Calculated properties

Fe2AgS3 (Cmce); hybrid DFT (HSE06); near-Fermi-level density of states (DOS, window half-width ≈ 0.4 eV): 0.210 states/eV per atom
Mn₃N₂ (P4/mmm, No. 123), substitutional Lu on the Mn site (14-fold site), 1 in 24; SCAN+rVV10; near-Fermi-level density of states (DOS, window half-width ≈ 0.4 eV): 0.393 states/eV per atom; spin polarization ratio near the Fermi energy: -4.01 %; M_tot per cell: 4.001 μB; maximum local spin moment: 3.346 μB
Cs₂AuCuSe₂ (C2/m, No. 12); hybrid DFT (HSE06); calculated direct band gap: 2.498 eV
Zr₆Co₃RuSn₆ (P6̄, No. 174); PET-OMat-S (machine-learned potential); transverse wave speed c_T in a polycrystalline solid: 2.413 km s⁻¹; Debye temperature derived from elastic moduli: 298.1 K
La2SbO2 (I4/mmm), (101) surface, 11.5 Å film; hybrid DFT (HSE06) (remark: doubtful); WF: 1.98 eV
CoCuIn2 (P4/mmm), neutral Co vacancy, 32-atom cell, from the pure elements; r2SCAN+rVV10 (remark: doubtful: it includes the strain energy of another functional's geometry); energy of formation: -0.50 eV
Be₁₂Mo (I4/mmm, No. 139), neutral antisite Be on the Mo sublattice, 52-atom cell, Mo-rich; hybrid DFT (HSE06) (remark: doubtful: it includes the strain energy of another functional's geometry); energy of formation: 3.04 eV
Cd₂ZnSe₃ (P3m1, No. 156), substitutional Ga on the Cd site (site 2 of 2), 1 in 8; DFT (r2SCAN); lattice parameter a: 4.204 Å; c lattice constant: 10.44 Å; avg. dopant–NN distance (4 neighbors): 2.492 Å; change in cell volume per atom: -0.416 %
GaCl (C2/m, No. 12), neutral antisite Cl on the Ga sublattice, 32-atom cell; B3LYP; maximum local spin moment: 0.136 μB
CdAs₂ (Pna2₁, No. 33), neutral vacancy on the As sublattice (site 1 of 2), 24-atom cell, Cd-rich; hybrid DFT (HSE06) (remark: doubtful: it includes the strain energy of another functional's geometry); energy of formation: 1.83 eV
ScMnPt2 (I4/mmm), (100) surface, 8.2 Å film; hybrid DFT (HSE06); calculated energy band gap: 0.00 eV
LaCuCoP₂ (I4̄m2, No. 119), substitutional Lu on the La site, 1 in 5; hybrid DFT (HSE06); near-Fermi-level density of states (DOS, window half-width ≈ 0.4 eV): 0.274 states/eV per atom
Sr2CuO2ClI (I4mm), (100) surface, 4.0 Å film; DFT (r2SCAN); WF: 5.25 eV
Mg3Y3Au2Cu (P-62m); DFT (r2SCAN); average volume per atom: 22.2 Å3/atom
ScPd₂Cu (P4/mmm, No. 123), substitutional Co on the Cu site, 1 in 8; r2SCAN+rVV10; substitution energy E_sub: 0.40 eV
AlSiP₃ (Pnma, No. 62); DFT (LDA) (remark: doubtful: it includes the strain energy of another functional's geometry); E_form: -0.35 eV atom⁻¹
WMo8 (I4/mmm); EAM (force field); c44: 117.6 GPa; ν_H: 0.300; longitudinal wave velocity of the polycrystalline aggregate: 6.296 km s⁻¹; transverse wave speed c_T in a polycrystalline solid: 3.367 km s⁻¹; Debye temperature derived from elastic moduli: 447.3 K
Ti₅O (C2/c, No. 15); hybrid DFT (HSE06); near-Fermi-level density of states (DOS, window half-width ≈ 0.4 eV): 0.483 states/eV per atom
Mg₂LaAu₄Zn (R3̄m, No. 166); hybrid DFT (HSE06); near-Fermi-level density of states (DOS, window half-width ≈ 0.2 eV): 0.416 states/eV per atom
PH₄Br (P4/nmm, No. 129), freestanding sheet, 3 layers; r2SCAN+D3(BJ); electron band mass: 0.77 mₑ
Y₇Pt₂Se₂ (Imm2, No. 44), (010) surface, 15.1 Å film; DFT (PBEsol); near-Fermi-level density of states (DOS, window half-width ≈ 0.2 eV): 1.012 states/eV per atom
K₄Mg₄As₂BiSb (I4mm, No. 107); r2SCAN+SOC; average volume per atom: 29.7 Å3/atom
TiV₂MoN₄ (P3m1, No. 156), neutral vacancy on the vanadium sublattice (site 1 of 2), 32-atom cell; DFT (r2SCAN); average nearest-neighbor outward relaxation at the defect site: 0.105 Å; max. displacement of host atoms: 0.274 Å
ScZr₅N₆ (C2/m, No. 12), substitutional Hf on the Zr site (site 3 of 3), 1 in 15; r2SCAN+D3(BJ); near-Fermi-level density of states (DOS, window half-width ≈ 0.4 eV): 0.291 states/eV per atom